Q: What does LDA (VWN) give for V2MoCr in Cmmm?
A: The density of states within about 0.4 eV of the Fermi level is 0.866 states/eV per atom.